Calculated properties

## Rb6ScAlO6 in Cm, #8
DFT (LDA) results
electron effective mass: 0.42 m_e

## ZrTi7N8 in P2/m, #10, +1.2% uniaxial deformation along [001]
DFT-PBEsol results
longest distance from N to its first shell of neighbours: 2.210 Å
mean transverse strain: -0.316 %

## cubic RbCdF3 in Pm-3m
PET-MAD-S 1.6 (machine-learned potential) results
lowest optical phonon at the zone centre (negative if imaginary): 66.69 cm⁻¹

## MgCd5S6 in P31m, #157, +2% uniaxial deformation along [0001]
DFT (r2SCAN) results
calculated smallest direct gap: 1.892 eV

## AgCd2GaS4 in Pmn21
HSE06@PBE results
calculated smallest direct gap: 2.156 eV
expt.: optical gap 2.15 eV (orthorhombic, 300 K)

## InGaS2, sheet
DFT-PBEsol results
lattice constant a: 3.694 Å
mean distance to the nearest neighbour: 2.427 Å
height between the outermost atoms: 4.918 Å

## SnGeO4 in P321, at 2 GPa
PET-OMAD-S (machine-learned potential) results
volume: 19.3 Å³/atom

## WMoSe4, free-standing 2D crystal, uniaxial strain of +2.4% parallel to the shortest primitive vector, no Poisson relaxation
GFN1-xTB (tight binding) results
energy relative to the unstrained cell: 5.006 meV/atom
uniaxial stress, positive in tension: 2.030 N/m